Computed values

At the HSE06+D3 level, the scandium gallium sulfide ScGaS₃ in P2₁/m shows a Γ-point frequency of the computational cell's topmost phonon branch of 410.9 cm^-1.